InBi, slab cut parallel to the (100) plane, thickness ≈ 12 Å, P substituted for the outermost Bi by DFT-PBE → vacuum work function 4.20 eV